DFT results

## amorphous InGaZnO4 of low density (5.24 g/cm³), O atom (bonded to 1 In and 2 Ga; 3.86 Å from the defect) at an O vacancy with one H 2.8 Å away (charge -1; as H on metal; the missing O was bonded to 2 Ga and 2 Zn; the metals nearest to the vacant site are Ga at 1.5 Å, Ga at 1.6 Å, Zn at 2.5 Å, Zn at 2.8 Å and Ga at 3.6 Å)
HSE06 on r2SCAN geometries results
remark: such values missed their lab check; a learned potential made the glass; metals trap two of the electrons, and in HSE06 such forms are almost never as stable as charge +1
¹⁷O quadrupole coupling C_Q (eQV_zz/h): 5.08 MHz

## non-crystalline In–Ga–Zn oxide with [In]:[Ga]:[Zn] = 1:4:1, O atom (bonded to 1 In and 2 Ga; 2.78 Å from the defect) at an O vacancy holding two H (charge +2; as one H on metal and a hydroxyl; the missing O was bonded to 1 In, 1 Ga and 2 Zn; nearest metals Zn at 1.9 Å, Zn at 2.0 Å, Ga at 2.2 Å, In at 2.4 Å and Ga at 3.5 Å)
HSE06 on r2SCAN geometries results
remark: such values missed their lab check; a learned potential made the glass; the structure isn't a minimum in HSE06
¹⁷O quadrupole coupling C_Q (eQV_zz/h): 5.93 MHz

## non-crystalline In–Ga–Zn oxide with [In]:[Ga]:[Zn] = 2:3:1, Zn atom (bonded to 4 O; 2.94 Å from the defect) at an O vacancy (charge 0; the missing O was bonded to 1 In and 2 Ga; nearest metals Ga at 1.6 Å, In at 1.7 Å, Ga at 2.2 Å, Zn at 2.9 Å and In at 3.1 Å)
LAK on r2SCAN geometries results
remark: such values missed their lab check; a learned potential made the glass
⁶⁷Zn quadrupolar coupling constant C_Q: 21.0 MHz

## indium phosphide InP (F-43m, No. 216), In primary knock-on atom (PKA), 144-atom simulation box at 0 K, 4 bonded P neighbours, impulse along [0.27 -0.77 1] at 48° to the direction towards one of them, In atom 4.0 Å forward along the recoil axis and 1.0 Å off it
r2SCAN molecular dynamics results
remark: not checked against measurements; from the kinematics of one head-on collision with a free atom
threshold H ion energy for any lasting displacement damage: 435 eV
threshold He ion energy for any lasting displacement damage: 115 eV
threshold B ion energy for any lasting displacement damage: 47.7 eV
threshold F ion energy for any lasting displacement damage: 30.8 eV
threshold Ar ion energy for any lasting displacement damage: 19.6 eV
threshold As ion energy for any lasting displacement damage: 15.7 eV